First-principles data

compound, functional, remark, bond dissociation energy at 0 K [eV]
Cr + OH dissociation channel of the isolated Cr(OH) molecule, B2GP-PLYP-D3(BJ)//ωB97X-D3(BJ), not checked against measurements, 3.54